Calculated properties

Task: estimate the DFT-PBE result for a (0001) slab of Ru (6.4 Å film).
Answer: density of states within about 0.2 eV of the Fermi level 0.953 states/eV per atom

Q: What does DFT-PBE give for a (010) slab of TiSiO4 (No. 65) (6.2 Å film)?
A: The ionization energy is 7.8 eV.

Q: What does MACE-MPA-0 (machine-learned potential) give for Sr2InSbN4 (No. 12)?
A: The volume is 15 Å³/atom.

Task: estimate the DFT-PBEsol result for an antimony substitutional on cadmium in CdZnS2 (No. 156) (11.1% Sb) (remark: doubtful: the moment doesn't fit the electron count, so bands are partly filled on this k-mesh).
Answer: net spin moment of the cell 0.748 μB and largest spin moment on one atom 0.144 μB